First-principles data

Formula	Symmetry	Case	Functional	Result
SnGe2As3	C2/m, monoclinic	T/K = 600	r²SCAN+rVV10	cubic force at classical thermal amplitudes (% of harmonic) 22; percentage share of four-phonon interactions in the scattering of heat-conducting phonons 13; tunnelling contribution as a percentage of thermal conductivity 1
Mg2HgZnSe4	I-42m, tetragonal	T/K = 300	r²SCAN+rVV10	lattice thermal conductivity along the a axis 2.4 W/m-K; LTC along the b-axis 2.4 W/m-K; κph ∥ c 1.9 W/m-K